First-principles data

According to HSE06 hybrid DFT, Sc<sub>4</sub>SnBiN<sub>2</sub> [P-6m2, No. 187] has a density of states within about 0.4 eV of the Fermi level of 0.377 states/eV per atom. According to r2SCAN+SOC, a neutral Ca interstitial in CaRuPtSi<sub>2</sub> [I-4m2, No. 119] (calculated in a cell of 25 atoms) has a density of states within about 0.4 eV of the Fermi level of 0.313 states/eV per atom. According to r2SCAN meta-GGA, Zr4NiCu [P4/mcc] has a density of states within about 0.4 eV of the Fermi level of 1.119 states/eV per atom. According to DFT (PBEsol), Ta2W3 [R-3m] has a density of states within about 0.4 eV of the Fermi level of 0.470 states/eV per atom.